MgSr (Pm-3m): calculated and measured properties

Lattice constant a
- calculated, DFT (PBEsol): 4.13 Å
- experiment: 3.9 Å (CsCl type)
- experiment: 3.908 Å (CsCl type)
- experiment: 3.91 Å (B2)